## vertical Mo0.25W0.75Te2/ZrS2 heterostructure of monolayers
r2SCAN+rVV10 with HSE06 band edges results
remark: unreliable, as it has next to no gap; this method failed a lab check: barrier for holes
hole barrier from the lower sheet into the upper: -1.93 eV